1. protonolysis reaction TiI₄(g) + HBr(g) → TiBrI₃(g) + HI(g): r2SCAN-D4//ωB97X-D3(BJ) (remark: the same calculation in ωB97M-V missed its lab check on activation energies) H(TS) − H(separated reactants) at 298 K on the singlet (S = 0) surface 40.3 kJ mol⁻¹
2. monoclinic (P21/c) Hf0.5Zr0.5O2 with Sc on 6.25% of the cation sites and Cl on 3.12% of the anion sites, stress-free, one quasi-random Hf15Zr15Sc2O62Cl2 cell: DFT-HSE06 average low-frequency dielectric constant at constant strain 18.7, minimum principal static dielectric constant (clamped, constant strain) 15.9, intermediate principal static κ at fixed strain 19.6, largest principal static εr at constant strain 20.7
3. zinc-blende ZnS (F-43m), Hᵢ-Hᵢ complex, charge 0, D2d symmetry, local vibrational mode: the 3rd highest of 4, mainly a rattling of the whole H2 molecule: DFT-r2SCAN harmonic isotopic wavenumber shift for H → D substitution at both H sites of the defect -181.2 cm-1, ratio of harmonic wavenumbers before and after replacing both H atoms in the defect with deuterium 1.378
4. hydroxylated α-Al₂O₃(0001) with 15.3 bridging OH/nm², reaction O-WCl4* + H2O → O-WCl3(OH)* + HCl (co-reactant's ligand exchange; following O-H* + WCl5 → O-WCl4* + HCl; the grafted W is bonded to one O of the surface), A = 1.37 nm² per surface cell: r2SCAN+rVV10 (remark: this method missed its lab check on barriers) Ea from the adsorbed state 0.87 eV, apparent activation energy (TS relative to the separated reactants) 0.15 eV, backward barrier from the adsorbed products 0.49 eV, maximum uphill energy along the full pathway through desorption, from any state to any later one 0.93 eV
5. reaction SiH₂Cl₂* → SiHCl₂* + H* on Ru/Si-terminated CsCl-type RuSi(110) with 16.5 Ru per nm² preadsorbed, in-plane cell area 0.97 nm²: r2SCAN+rVV10//rev-vdW-DF2 (remark: not checked against measurements; the program warned about an electronic state; an adsorbed state may be short-lived; it may split as it lands; the surface itself rearranges) ΔE of reaction with adsorbates at infinite separation -2.54 eV
6. B1 magnesium oxide, point defect Li_Mg, charge +1, spin 1, about Cs symmetry, nucleus: O with 6 Mg at 2.08 to 2.14 Å, 2.96 Å from the atom with the most spin, mean of 2 alike: PBEsol on HSE06 geometries (remark: HSE06, which gave the structure, may spread the hole too far) ¹⁷O isotropic hyperfine coupling constant -0.64 MHz, ¹⁷O dipolar hyperfine coupling T (A∥ = a_iso + 2T) -3.11 MHz, electric quadrupole interaction constant eQV_zz/h of O-17 -0.70 MHz, ∫(ρ↑ − ρ↓) dV over the atom's Voronoi cell 0.043 electrons
7. HfZrO4 (Cmmm), Rh on Zr's site: DFT-HSE06 shortest Rh–O bond length, q = +2 1.90 angstrom, off-center displacement of Rh (charge state +2) 0.00 angstrom, shortest Rh–O bond length, q = +1 1.93 angstrom, off-center displacement of Rh (charge state +1) 0.00 angstrom, shortest Rh–O bond length, q = 0 1.99 angstrom, off-center displacement of Rh (charge state 0) 0.00 angstrom
8. O adsorbed at 3.1 per nm² on Ge(100)-(2×1) with one H terminating each dimer atom, surface area of 1.28 nm² per cell: r2SCAN+rVV10 (remark: a rebuilt layer, which a real surface needn't reach) number of severed backbonds in the slab cell 1
9. monoclinic hafnium oxide, Ta_Hf-S_O complex, charge -1, spin 1, on the O site with 3 Hf at a mean 2.08 Å, about C1 symmetry, nucleus: Hf with 6 O at 2.04 to 2.34 Å and 1 S at 2.37 Å, 4.41 Å from the atom with the most spin: PBEsol on HSE06 geometries ∫(ρ↑ − ρ↓) dV over the atom's Voronoi cell 0.033 electrons
10. normal Si–Si bond plus one extra H atom near the interface of SiO₂ with strain-relaxed Si₀.₅Ge₀.₅(001), at a depth of 0.7 Å in the Si₀.₅Ge₀.₅ from interface 2: TASK (remark: one site in one model; a metastable level in HSE06; the same calculation in HSE06 missed its lab check) (+1/0) charge transition level above the VBM of Si₀.₅Ge₀.₅ 0.33 eV
11. the aqueous cleavage of the Si-O bond of Si(OH)3-OH by HF, 6 further explicit waters, etchant at 1 mol/L, associative path: ωB97M-V/SMD//B3LYP-D4 (remark: this method missed its lab check) electronic energy of the reactant complex relative to the isolated reactants -56.2 kJ mol⁻¹, electronic energy of the Si–F bond-forming first transition state with respect to the separated reactants -19.9 kJ mol⁻¹, electronic energy of the first intermediate (adduct) relative to the separated reactants -42.7 kJ mol⁻¹, Eel(TS2, H transfer) − Eel(separated reactants) -36.1 kJ mol⁻¹, electronic energy of the addition intermediate Int2 relative to the separated-reactant asymptote -58.3 kJ mol⁻¹, electronic energy of the third transition state (Si–O bond breaking) with respect to the separated reactants -52.2 kJ mol⁻¹
12. a shorted capacitor of wurtzite Al0.67Sc0.33N (0001) between Ru(0001) electrodes, 8 cation planes thick, ordered alloy with zigzag chains of the rarer cation, hcp Ru strained to fit the film, abrupt single-domain model, with 2/3 N added for each outermost cation at its top interface, polarized away from the top interface: LDA on r2SCAN+rVV10 geometries (remark: not checked against measurements) top-interface CBO shift from the stoichiometric-interface value 0.87 eV